r2SCAN + T-matrix and Boltzmann transport run on C (space group Fd-3m), Nb on C's site, charge +1, Nb relaxed off the site, no free-carrier scattering, 1e20 defects/cm³ (remark: this method missed its lab check on dopants that give free carriers) finished: lattice thermal conductivity κ_L at 300 K in the mass-only approximation for defect scattering = 558 W/m·K, lattice thermal conductivity κ_L at 300 K including only the force-constant perturbation of the defect = 743 W/m·K
ωB97M-V without VV10//ωB97X-D3(BJ) run on gaseous SbMe3, name: trimethylantimony (remark: not checked against measurements) finished: isotropic static electronic polarizability = 12.7 Å³
PBEsol on rescaled r2SCAN geometries run on cubic copper (space group Fm3̄m), diffusion of interstitial fluorine (remark: not checked against measurements) finished: migration energy for three-dimensional diffusion excluding zero-point energy = 0.21 eV, E_m for 3D diffusion (incl. r2SCAN ZPE) = 0.20 eV
r2SCAN+rVV10 on rescaled rev-vdW-DF2 geometries run on Br in place of one Rh atom 1.8 Å below the Rh(100) surface, Br relaxes off the site (remark: the same calculation in rev-vdW-DF2 missed its lab check on pure metals; metastable, as the impurity lies over 1 eV lower away from the site) finished: substitution energy of Br for Rh (Br referenced to gas-phase HBr minus ½ H₂, Rh to solid Rh) = 2.52 eV, solute segregation energy (zero at the corresponding site 3.7 Å deep, negative where this site is more stable) = -0.80 eV
HSE06 run on orthorhombic disilicon dinitride oxide (space group Cmc2₁), ruthenium interstitial (Ruᵢ) (remark: a lower state may be missing; this method missed its lab check) finished: most positive thermodynamically stable charge state = 2 e
ωB97M-V/SMD//B3LYP-D4 with 12 explicit outer waters run on [Ni(H₂O)₆]²⁺ + C₂O₄²⁻ = [Ni(C₂O₄)(H₂O)₄] + 2 H₂O (aqueous), ligand, in any protonation state: oxalate (remark: this method missed its lab check; the method's mean absolute error on like measurements is 1.8 log units) finished: log K for binding at 25 °C = 9.4, Δ_rG° at 25 °C = -53.9 kJ mol⁻¹
r2SCAN run on amorphous InGaZnO₄ with a low mass density of 5.53 g cm⁻³, O atom (bonded to 2 In and 1 Ga; 3.21 Å from the defect) at interstitial H (charge +1; as a hydroxyl; nearest metals In at 2.6 Å, In at 2.6 Å, In at 2.7 Å, Ga at 2.8 Å and Ga at 2.8 Å) (remark: such values missed their lab check; a learned potential made the glass; includes a lasting rearrangement of the glass) finished: NQCC C_Q for ¹⁷O = 5.01 MHz, quadrupole asymmetry parameter η = 0.79
rev-vdW-DF2 run on β-Si3N4(0001) with 6.0 NH2 and 6.0 NH per nm², band of the C-C stretch of CH bonded to two C and Hf (mixed with the bend of CH bonded to two C and Hf; the 2nd highest in wavenumber of 3 such; 6 modes per cell) at the reacting site after the step N-H* + Hf(MeCp)2Me(OMe) → N-Hf(MeCp)2(OMe)* + CH4, 1.5 nm² cell (remark: such values missed their lab check in r2SCAN+rVV10; the product may have lower forms) finished: harmonic freq. (intensity-weighted avg.) = 1376 cm⁻¹
r2SCAN with a full core hole run on amorphous oxide with a metal composition of In:Ga:Zn = 4:2:3, O atom (neighbours Zn at 2.02 Å (which has 4 O), In at 2.04 Å (5 O), Zn at 2.11 Å (5 O), In at 2.12 Å (6 O)), pristine, quenched model 1, 1 eV broadening, energies calibrated against the measured ZnO peak (remark: such values missed their lab check; a learned potential made the glass) finished: 5th peak energy in O K-XANES (of 5 peaks) = 546.6 eV
PBEsol run on cubic platinum (space group Fm3̄m), freestanding [111]-oriented nanowire, 0.93 nm in diameter,, longitudinal transport at 300 K, 31 atoms per period, from projections onto atom-centered spheres (remark: very sensitive to the Fermi level) finished: ballistic conductance fraction at undercoordinated sites = 81.0 %
DD-PBE0 on HSE06 geometries run on α-quartz silica (space group P3₂21), yttrium replacing silicon (YSi), charge +1, spin 1, about C1 symmetry, nucleus: Y with 7 O at 1.99 to 2.74 Å, part of the defect, 3.24 Å from the atom with the most spin (remark: a lower, rearranged state exists) finished: integrated spin magnetization in the atom's Voronoi volume = -0.006 electrons
r2SCAN run on amorphous In-Ga-Zn oxide (In:Ga:Zn = 5:1:3), O atom (bonded to 3 In and 1 Zn; 3.42 Å from the defect) at an O vacancy holding one H (charge -1; as H on metal; the missing O was bonded to 3 In and 1 Zn; nearest metals In at 1.7 Å, Zn at 2.1 Å, In at 2.5 Å, In at 2.6 Å and In at 3.4 Å) (remark: not checked against measurements; a learned potential made the glass; it may ionize in a larger cell; metals trap two of the electrons, and in HSE06 such forms are almost never as stable as charge +1; without the cell's charged background, about 0.2 eV higher per unit of positive charge; with the core hole its sign may differ) finished: initial-state oxygen 1s core-electron binding energy minus its mean value in the film without defects = 0.00 eV, initial-state O 1s core-level shift (CLS) from the same atom's binding energy in the pristine structure = -0.17 eV
r2SCAN+rVV10 run on benzene adsorbed on Ru(0001), with a quarter layer of O in hcp hollows (2×2), molecular adsorption, coverage 0.99 nm⁻² finished: distortion energy of the surface on adsorption = 1.40 eV, deformation energy of the adsorbate = 0.71 eV, adsorbate-slab interaction energy, excluding deformation energies = -3.27 eV, dispersion component of the adsorption energy from the nonlocal correlation functional = -0.74 eV
HSE06-D3(BJ)//r2SCAN+rVV10 run on Si(100)-2×1:H, with a single H on every dimer atom, full inhibitor layer of butylphosphonic acid (bound by BuPO3H2 + H* → PC4H10O3* + H2), 1.18 nm² surface unit cell, packing density 5.1 molecules/nm² (remark: r2SCAN+rVV10 missed its lab check on layers' densities and losses; this layer may not form) finished: mean ΔE_rxn per molecule = -1.50 eV, reaction energy of putting back the most weakly held molecule = -1.04 eV
transition-state theory on HSE06-D3(BJ)//r2SCAN+rVV10 run on fluorinated monoclinic ZrO2(-111), with 18.0 F per nm², etch step *ZrF4 + *O + HF(g) + HF(g) → *ZrF4-F + *O-H + HF(g) (HF splitting its H-F bond over ZrF4 and O, with a second HF as the proton's relay), at a site with one Zr that starts bonded to O at 1.97, O at 1.99, O at 2.24, F at 2.02, F at 2.07, F at 2.16 and F at 2.36 Å, 1.33 nm² cell (remark: not checked against measurements; the products lie above the transition state; the surface is metastable, as it has a lower form) finished: log base 10 of the per-second reaction rate constant of the adsorbed species at 25 °C = -8.6, log base 10 of the per-second reaction rate constant of the adsorbed species at 250 °C = 0.3, log base 10 of the per-second reaction rate constant of the adsorbed species at 600 °C = 5.0
HSE06 on r2SCAN geometries run on amorphous oxide with a metal composition of In:Ga:Zn = 2:3:1, O atom (neighbours Ga at 1.82 Å (which has 3 O), Ga at 1.85 Å (4 O), Zn at 1.95 Å (4 O); 3.03 Å from the defect) at an O vacancy (charge +1; the missing O was bonded to 2 In and 2 Ga; nearest metals Ga at 1.9 Å, In at 2.3 Å, Ga at 2.5 Å, In at 2.8 Å and In at 3.6 Å) (remark: not checked against measurements; a learned potential made the glass; it may ionize in a larger cell; this form is never the stable one in HSE06) finished: oxygen-17 isotropic hyperfine coupling (HFC) = -34.6 MHz, ¹⁷O HFC tensor principal value of least magnitude = -27.0 MHz, oxygen-17 principal hyperfine parameter A of intermediate magnitude = -27.5 MHz, oxygen-17 principal hyperfine parameter A of largest magnitude = -49.4 MHz